Calculated properties

Cu (Fm-3m), cleavage through a sheet of Ir on Cu sites in the (111) plane, 4.52 Ir per nm² or 1 per 4 primitive cells of the plane, neutral cell, cut between atomic planes 2.06 Å apart / DFT (r2SCAN) (remark: not checked against measurements) / change in work of separation per Ir solute atom vs. the undoped crystal, without surface relaxation 0.30 eV / peak tensile stress in unrelaxed cleavage 24.9 GPa / relative change in peak traction with respect to the pure crystal 11.9 %
monoclinic HfO2 (P21/c), hydrogen–vacancy complex (H_i–V_Hf), charge -3, C1 symmetry, local vibrational mode: the highest of 2, mainly a stretch of O-H / HSE06 at r2SCAN's lattice (remark: rough, as the stretch pulls hard on its neighbours) / harmonic vibrational frequency 3428 cm^-1
clean α-Al2O3(0001) surface, ordered monolayer of the carboxylic acid C12H24O3 (R-COOH → RCOO* + H*, R = 11-hydroxyundecyl, H* on a surface anion), 3.41 molecules per nm², 2 per cell / rev-vdW-DF2 (remark: not checked against measurements) / average reaction energy per adsorbate (uncoated surface and gas as reference, negative = favourable) -3.23 eV / monolayer formation energy per unit area from the uncoated surface and the gas (negative if favourable) -11.0 eV/nm²
Zn(C2H5)Cl adsorbed on Ir(111) / rev-vdW-DF2 (remark: this method missed its lab check; a bond is so stretched that an adsorbate may be little more than its pieces; some starts fell apart, so it may be short-lived) / adsorption energy (negative values indicate binding) -1.60 eV / E_form using solid Zn and CH4, HCl and H2 gases as references -0.35 eV
Cu2O(100) with 5.6 bridging OH per nm² (a model of copper's native oxide), reaction O-H* + butanal → O-(butanal·H)*, 1.43 nm² cell / r2SCAN+rVV10 (remark: not checked against measurements) / reaction energy with the products still adsorbed and the surface annealed, referenced to the separated reactants -1.03 eV
TiSi2 (Fddd), In on Si's site at the stacking fault on (001), with a shift of 1/4[110], axes b < a < c / RPBE on r2SCAN geometries (remark: not checked against measurements) / E_seg at the site nearest the fault plane, negative for binding -0.088 eV
reaction [In(H2O)6]³⁺ + C6H5O⁻ ⇌ [In(C6H5O)(H2O)5]²⁺ + H2O in aqueous solution, ligand, in any protonation state: phenolate / PBE0-D3(BJ)/SMD//B3LYP-D4 with 12 explicit outer waters (remark: the same calculation in ωB97M-V/SMD missed its lab check; the method's mean absolute error on like measurements is 2.2 log units) / log10 of the stability constant at 25 °C 6.7
a-Si3N4 with 4.3 NH2/nm² and 4.3 NH/nm², surface N atom (bonded to 2 H and Si, and to Si of the adsorbate; 0.8 Å below the adsorbate-free surface's top heavy atom) beside intact adsorbed SiHCl3, coverage 0.86 per nm² / HSE06 ΔSCF on r2SCAN+rVV10 geometries (remark: its lab check passed, but had no case like this; one small patch, and a learned potential made the glass; the surface is metastable, as it has a lower form) / binding energy E_b of the nitrogen 1s level with respect to the vacuum level of the surface without adsorbates (calibrated to one measured line) 403.54 eV / N 1s binding energy shift relative to the substrate peak 2.47 eV
BC on Al/Rh-terminated RhAl(110) / r2SCAN+rVV10//rev-vdW-DF2 (remark: the same calculation in rev-vdW-DF2 missed its lab check) / E_form (ref. BH3(g), CH4(g), H2(g)) 1.63 eV
F_i defect in amorphous In-Ga-Zn oxide, cation ratio In:Ga:Zn = 2:3:1, at a site where it rests at charge -1 as a fluoride ion, with F bonded to Ga at 1.91 Å, Zn at 2.02 Å, Zn at 2.05 Å, Fermi level at the conduction band minimum, against ½F2 / HISS (remark: a learned potential made the glass; not checked against measurements; one site in one model) / charged-state formation energy (q = -1) -3.95 eV
decomposition of chemisorbed or physisorbed CH3NH to surface-bound CH3N and H on Co/Si-terminated CoSi2(110) / optB88-vdW//rev-vdW-DF2 (remark: not checked against measurements) / ΔE_rxn (species adsorbed separately) 0.07 eV
orthorhombic AlPdCa (Pbcm), r2SCAN structure, axes c < a < b / r2SCAN + Boltzmann transport with a constant mean free path (remark: not checked against measurements) / transverse Lorentz-force magnetoresistance Δρ/ρ (mean over three axes, B × MFP = 100 T nm) 1.9 % / transverse Lorentz-force magnetoresistance Δρ/ρ (mean over three axes, B × MFP = 1000 T nm) 53 % / orbital LMR at B × MFP = 100 T nm (mean of three axes) 0.63 % / orbital LMR at B × MFP = 1000 T nm (mean of three axes) 12 %
4H-SiC, interstitial iron atom / DFT (r2SCAN) (remark: this charge state isn't settled) / closest iron–carbon distance, charge state +1 2.07 Å
bare RuAl(110), C atom (bonded to H and 2 C, and to 2 Ru of the surface; one of 2 alike) of intact adsorbed MgCp2, coverage 1.00 per nm² / r2SCAN ΔSCF on r2SCAN+rVV10 geometries (remark: its lab check passed, but had no case like this; partly dissociated, with a bond stretched by over 18%; at best metastable, as a reacted form is lower) / C 1s core-level binding energy (CLBE, Fermi-level reference, aligned to one measured peak) 284.62 eV
bare Ru(0001), bis(ethylcyclopentadienyl)ruthenium adsorbed on a full inhibitor layer of ethanethiol (bound by EtSH → C2H5S* + ½ H2; 6.3 per nm²), 1.57 nm² cell / optB88-vdW//r2SCAN+rVV10 (remark: not checked against measurements) / molecular E_ads, negative for exothermic adsorption -0.87 eV
otherwise hydrogen-covered silicon (001)-(2×1) surface, reaction SiH2CH3* + H* → SiH2* + CH4(g) (elimination from an adsorbed fragment; the group's CH3 leaves with the other site's H) at the two atoms of one dimer (Ge-SiH2CH3 and Ge-H), 2.36 nm² cell / ωB97M-V//r2SCAN+rVV10 (remark: not checked against measurements) / reaction energy to the separated products at the best site found 1.15 eV